{"compound": "Ru(0001)-(2×2)-O (0.25 ML, hcp sites)", "system": "reaction Hf(MeCp)2Me(OMe) → Hf(MeCp)2(OMe)* + Me* (Hf(MeCp)2Me(OMe) = methoxo(methyl)bis(methylcyclopentadienyl)hafnium), in-plane cell area 1.01 nm²", "method": "optB88-vdW//r2SCAN+rVV10", "remark": "r2SCAN+rVV10 missed its lab check on barriers; a lower path may exist; crowded by its periodic images", "activation barrier from the adsorbed state [eV]": 0.13, "saddle-point energy relative to the isolated reactants [eV]": -1.39}
{"compound": "amorphous MoO3 slab with a surface OH density of 4.1 per nm², modeling the native oxide on molybdenum", "system": "reaction O-H* + Ru(cymene)(chd) → O-Ru(chd)(cymene·H)* (Ru(cymene)(chd) = (1,3-cyclohexadiene)(p-cymene)ruthenium), in-plane cell area 1.46 nm²", "method": "rev-vdW-DF2//r2SCAN+rVV10", "remark": "r2SCAN+rVV10 missed its lab check on barriers; a lower path may exist; a spin crossing wasn't calculated; a structure isn't fully relaxed; its electronic state is in doubt; one patch of a glass that a learned potential made", "activation barrier from the adsorbed state [eV]": 1.71, "saddle-point energy relative to the isolated reactants [eV]": 0.12}
{"compound": "Si(100)-(2×1), with one NH2 and one H on each dimer, and every NH2 on the same side of the row", "system": "reaction Si-H* + Ru(dmbd)(CO)3 → Si-Ru(CO)3(dmbd·H)* (Ru(dmbd)(CO)3 = tricarbonyl(2,3-dimethylbutadiene)ruthenium), 1.18 nm² cell", "method": "ωB97M-V//r2SCAN+rVV10", "remark": "r2SCAN+rVV10 missed its lab check on barriers; the saddle may be that of another motion", "activation barrier from the adsorbed state [eV]": 1.72, "saddle-point energy relative to the isolated reactants [eV]": 1.06}
{"compound": "pristine Co(0001)", "system": "reaction Mo(NtBu)2(NMe2)2 → Mo(NtBu)(NMe2)2* + NtBu* (Mo(NtBu)2(NMe2)2 = bis(tert-butylimido)bis(dimethylamido)molybdenum), in-plane cell area 1.47 nm²", "method": "optB88-vdW//r2SCAN+rVV10", "remark": "r2SCAN+rVV10 missed its lab check on barriers; a higher saddle may lie on the way", "activation barrier from the adsorbed state [eV]": 0.13, "saddle-point energy relative to the isolated reactants [eV]": -2.20}